r2SCAN meta-GGA predicts that Ca2HfZrSbP3 (space group Pm) has a mean distance from Sb to its 6 nearest neighbours of 2.943 Å and a mean distance from P to its 6 nearest neighbours of 2.811 Å.

DFT (PBEsol) predicts that NNbTa (space group P4/nmm) has a density of 12.40 g/cm³, a mean distance to the nearest neighbour of 2.203 Å, a lattice constant a of 3.122 Å, a lattice constant c of 7.912 Å and a mean distance from the Nb site to its first shell of neighbours of 2.206 Å.

DFT-LDA gives CuOTeY (space group P4/nmm) a volume of 17 Å³ per atom.

PET-OMat-S (machine-learned potential) predicts that AlNbV (space group Imma) has a bulk modulus of 154 GPa.

HSE12s predicts that Nb4AsP3 (space group C2) (+1.5% biaxial strain in the (001) plane) has a calculated band gap of 0.0 eV.

r2SCAN meta-GGA gives Cd3HgZn2Te3Se3 (space group Cm) a hole mass (harmonic mean over directions) of 0.189 m_e, a highest zone-centre vibration of the computed cell of 203.9 cm⁻¹ and an energy of mixing from Cd3HgZn2Te6 and Cd3HgZn2Se6 in the Cm structure of 11.55 meV/atom.

HSE06 hybrid DFT predicts that Ga₃TiV₂ (space group Cmmm) (uniaxially strained by +2.4% along [010]) has a density of states within about 0.2 eV of the Fermi level of 0.313 states/eV per atom, an energy relative to the unstrained cell of 3.079 meV/atom and a uniaxial stress, positive in tension of 2.925 GPa.

SevenNet-l3i5 (machine-learned potential) predicts that CdCuHf (space group P4/nmm) has a volume of 19 Å³ per atom.